Calculated properties

Within DFT-r2SCAN, monoclinic Am5Ta2O12 in C2/m is found to have an electrons per atom (filled shells, O 2p) of 4.8 and a band centre from the Fermi level (filled shells, O 2p) of -4.93 eV.

monoclinic AgZrO(AsO4) in C2/c was studied in DFT-r2SCAN, where its electrons per atom (filled shells, As 4p) equals 1.2, its band centre from the valence band top (filled shells, As 4p) equals -6.02 eV, its electrons per atom (filled shells, O 2p) equals 5.0 and its band centre from the valence band top (filled shells, O 2p) equals -3.43 eV.

monoclinic K3CuP2S7 in P21/c was studied in r2SCAN+rVV10, where its electrons per atom (filled shells, K 3p) equals 6.0, its band centre from the valence band top (filled shells, K 3p) equals -13.22 eV, its electrons per atom (filled shells, Cu 3d) equals 9.7, its band centre from the valence band top (filled shells, Cu 3d) equals -1.24 eV, its electrons per atom (filled shells, P 3p) equals 2.8 and its electrons per atom (filled shells, S 3p) equals 4.7.

Within r2SCAN+rVV10, cubic Ca6Pb2NCl in Fm-3m is found to have an electrons per atom (filled shells, Cl 3p) of 5.7 and a band centre from the valence band top (filled shells, Cl 3p) of -7.79 eV.

Within DFT-r2SCAN, Y4RuZn3 in P4/mmm is found to have an electrons per atom (filled shells, Y 4d) of 2.4, a band centre from the Fermi level (filled shells, Y 4d) of -1.77 eV, an electrons per atom (filled shells, Ru 4d) of 7.5, a band centre from the Fermi level (filled shells, Ru 4d) of -1.71 eV, an electrons per atom (filled shells, Zn 3d) of 9.9 and a band centre from the Fermi level (filled shells, Zn 3d) of -7.21 eV.

orthorhombic Rb2CuMnS4 in Fddd was studied in r2SCAN+rVV10, where its electrons per atom (filled shells, S 3p) equals 4.8 and its band centre from the valence band top (filled shells, S 3p) equals -2.98 eV.

tetragonal Mn5B2As in I4/mcm was studied in DFT-r2SCAN, where its electrons per atom (filled shells, Mn 3d) equals 5.8, its band centre from the Fermi level (filled shells, Mn 3d) equals -2.40 eV, its electrons per atom (filled shells, B 2p) equals 2.8, its band centre from the Fermi level (filled shells, B 2p) equals -4.50 eV, its electrons per atom (filled shells, As 4s) equals 1.5 and its band centre from the Fermi level (filled shells, As 4s) equals -12.98 eV.

Within r2SCAN+U, monoclinic Ba2VO(PO4)2 in C2/c is found to have an electrons per atom (filled shells, O 2p) of 5.1 and a band centre from the valence band top (filled shells, O 2p) of -3.73 eV.

Within DFT-r2SCAN, monoclinic Y2Mn4Co3C3 in C2/c is found to have an electrons per atom (filled shells, C 2p) of 3.3 and a band centre from the Fermi level (filled shells, C 2p) of -4.28 eV.

orthorhombic SrPt2Ge in Pnma was studied in DFT-r2SCAN, where its electrons per atom (filled shells, Pt 5d) equals 9.2, its band centre from the Fermi level (filled shells, Pt 5d) equals -3.02 eV, its electrons per atom (filled shells, Ge 4s) equals 1.5, its band centre from the Fermi level (filled shells, Ge 4s) equals -9.23 eV, its electrons per atom (filled shells, Ge 4p) equals 3.1 and its band centre from the Fermi level (filled shells, Ge 4p) equals -3.64 eV.

Within DFT-r2SCAN, Zr3NbPd12 in P4/mmm is found to have an electrons per atom (filled shells, Zr 4d) of 2.8, a band centre from the Fermi level (filled shells, Zr 4d) of -4.01 eV, an electrons per atom (filled shells, Nb 4d) of 4.0, a band centre from the Fermi level (filled shells, Nb 4d) of -3.20 eV, an electrons per atom (filled shells, Pd 4d) of 9.2 and a band centre from the Fermi level (filled shells, Pd 4d) of -4.08 eV.

C3HI2NS in P21/c was studied in r2SCAN+rVV10, where its electrons per atom (filled shells, C 2p) equals 2.5, its band centre from the valence band top (filled shells, C 2p) equals -4.88 eV, its electrons per atom (filled shells, H 1s) equals 0.6, its band centre from the valence band top (filled shells, H 1s) equals -6.31 eV, its electrons per atom (filled shells, N 2p) equals 3.4 and its band centre from the valence band top (filled shells, N 2p) equals -4.11 eV.

Within DFT-r2SCAN, tetragonal RuRh4In5 in P4/mmm is found to have an electrons per atom (filled shells, In 5p) of 2.0 and a band centre from the Fermi level (filled shells, In 5p) of -4.12 eV.

Within DFT-r2SCAN, tetragonal Pd4Pt4Ga in I4/mmm is found to have an electrons per atom (filled shells, Ga 4p) of 2.1 and a band centre from the Fermi level (filled shells, Ga 4p) of -4.21 eV.

Within r2SCAN+rVV10, CH5NTeZn in Pbca is found to have an electrons per atom (filled shells, C 2p) of 3.1, a band centre from the valence band top (filled shells, C 2p) of -6.27 eV, an electrons per atom (filled shells, Te 5s) of 1.9, a band centre from the valence band top (filled shells, Te 5s) of -10.22 eV, an electrons per atom (filled shells, Te 5p) of 5.1 and a band centre from the valence band top (filled shells, Te 5p) of -1.35 eV.

monoclinic BiScO3 was studied in DFT-r2SCAN, where its electrons per atom (filled shells, O 2p) equals 5.0 and its band centre from the valence band top (filled shells, O 2p) equals -2.07 eV.

Within r2SCAN+rVV10, monoclinic CsSrSbSe4 in P21/m is found to have an electrons per atom (filled shells, Cs 5p) of 6.0, a band centre from the valence band top (filled shells, Cs 5p) of -7.78 eV, an electrons per atom (filled shells, Sb 5s) of 1.4, a band centre from the valence band top (filled shells, Sb 5s) of -10.27 eV, an electrons per atom (filled shells, Sb 5p) of 2.7 and an electrons per atom (filled shells, Se 4p) of 4.8.

triclinic TlCoFe2Cl8 in P-1 was studied in r2SCAN+U+rVV10, where its electrons per atom (filled shells, Tl 6s) equals 2.0, its band centre from the Fermi level (filled shells, Tl 6s) equals -3.92 eV, its electrons per atom (filled shells, Tl 6p) equals 0.7, its electrons per atom (filled shells, Co 3d) equals 7.2, its band centre from the Fermi level (filled shells, Co 3d) equals -4.27 eV and its electrons per atom (filled shells, Fe 3d) equals 6.0.

orthorhombic Ti6SnSb in Amm2 was studied in DFT-r2SCAN, where its electrons per atom (filled shells, Ti 3d) equals 3.0, its band centre from the Fermi level (filled shells, Ti 3d) equals -1.33 eV, its electrons per atom (filled shells, Sn 5s) equals 1.4, its band centre from the Fermi level (filled shells, Sn 5s) equals -8.44 eV, its electrons per atom (filled shells, Sn 5p) equals 3.3 and its band centre from the Fermi level (filled shells, Sn 5p) equals -3.18 eV.

monoclinic La2PdPtSn4 in Pm was studied in DFT-r2SCAN, where its electrons per atom (filled shells, Pt 5d) equals 9.0, its band centre from the Fermi level (filled shells, Pt 5d) equals -3.71 eV, its electrons per atom (filled shells, Sn 5s) equals 1.4, its band centre from the Fermi level (filled shells, Sn 5s) equals -7.72 eV, its electrons per atom (filled shells, Sn 5p) equals 2.7 and its band centre from the Fermi level (filled shells, Sn 5p) equals -2.94 eV.

Within DFT-r2SCAN, Mg2SeS in I-42d is found to have an electrons per atom (filled shells, Se 4p) of 5.4, a band centre from the valence band top (filled shells, Se 4p) of -1.11 eV, an electrons per atom (filled shells, S 3p) of 5.5 and a band centre from the valence band top (filled shells, S 3p) of -1.63 eV.

Within DFT-r2SCAN, orthorhombic NdAuAs2 in Pnma is found to have an electrons per atom (filled shells, Nd 5d) of 2.2, an electrons per atom (filled shells, Au 5d) of 9.7, a band centre from the Fermi level (filled shells, Au 5d) of -4.56 eV, an electrons per atom (filled shells, As 4s) of 1.6, a band centre from the Fermi level (filled shells, As 4s) of -10.94 eV and an electrons per atom (filled shells, As 4p) of 3.6.

Within DFT-r2SCAN, La4PdAl12 in Im-3m is found to have an electrons per atom (filled shells, Al 3p) of 2.0 and a band centre from the Fermi level (filled shells, Al 3p) of -2.91 eV.

half-Heusler YAuSn in F-43m was studied in DFT-r2SCAN, where its electrons per atom (filled shells, Sn 5p) equals 3.2 and its band centre from the valence band top (filled shells, Sn 5p) equals -2.63 eV.

Within r2SCAN+rVV10, RbNbS6 in Cc is found to have an electrons per atom (filled shells, Rb 4p) of 6.0, a band centre from the valence band top (filled shells, Rb 4p) of -10.36 eV, an electrons per atom (filled shells, Nb 4d) of 3.9, an electrons per atom (filled shells, S 3p) of 4.3 and a band centre from the valence band top (filled shells, S 3p) of -3.32 eV.

Within DFT-r2SCAN, ScRh4Sn2 in R-3m is found to have an electrons per atom (filled shells, Sn 5p) of 2.6 and a band centre from the Fermi level (filled shells, Sn 5p) of -3.70 eV.

Within DFT-r2SCAN, Sr3In9Ge2 in Immm is found to have an electrons per atom (filled shells, Ge 4p) of 2.7 and a band centre from the Fermi level (filled shells, Ge 4p) of -2.95 eV.

Within DFT-r2SCAN, trigonal AgNb(AsO4)2 in P-3m1 is found to have an electrons per atom (filled shells, Ag 4d) of 10, a band centre from the valence band top (filled shells, Ag 4d) of -0.73 eV, an electrons per atom (filled shells, Nb 4d) of 2.5, a band centre from the valence band top (filled shells, Nb 4d) of -4.86 eV, an electrons per atom (filled shells, As 4s) of 0.5 and a band centre from the valence band top (filled shells, As 4s) of -9.06 eV.

Within r2SCAN+rVV10, triclinic C5H16NO5P in P-1 is found to have an electrons per atom (filled shells, C 2p) of 3.0, a band centre from the valence band top (filled shells, C 2p) of -4.73 eV, an electrons per atom (filled shells, H 1s) of 0.6, a band centre from the valence band top (filled shells, H 1s) of -5.16 eV, an electrons per atom (filled shells, P 3p) of 1.1 and a band centre from the valence band top (filled shells, P 3p) of -4.92 eV.

KV2O4(IO3)3 in Ima2 was studied in DFT-r2SCAN, where its electrons per atom (filled shells, O 2p) equals 4.9 and its band centre from the valence band top (filled shells, O 2p) equals -2.44 eV.

cubic Cs2YCuBr6 in Fm-3m was studied in r2SCAN+rVV10, where its electrons per atom (filled shells, Cs 5p) equals 6.0, its band centre from the valence band top (filled shells, Cs 5p) equals -8.27 eV, its electrons per atom (filled shells, Y 4d) equals 1.8, its electrons per atom (filled shells, Cu 3d) equals 9.9, its band centre from the valence band top (filled shells, Cu 3d) equals -0.53 eV and its electrons per atom (filled shells, Br 4p) equals 5.5.

YbPtIn in P-62m was studied in DFT-r2SCAN, where its electrons per atom (filled shells, Yb 5d) equals 1.8, its band centre from the Fermi level (filled shells, Yb 5d) equals -3.39 eV, its electrons per atom (filled shells, Yb 4f) equals 13.7, its band centre from the Fermi level (filled shells, Yb 4f) equals -0.35 eV, its electrons per atom (filled shells, Pt 5d) equals 9.0 and its band centre from the Fermi level (filled shells, Pt 5d) equals -3.36 eV.